Computed values

* Ca2Mn2CuNiAs4 (I212121): N12 average DOS within approximately ±0.4 eV of the Fermi level 0.702 states/eV per atom, DOS spin polarization near EF -32.00 %, maximum site-projected spin moment 3.280 μB
* AlAuTi (No. 107), indium at the aluminum position, on 1 of 9 sublattice sites: SCAN (remark: doubtful: it includes the strain energy of another functional's geometry) ΔE_sub 0.90 eV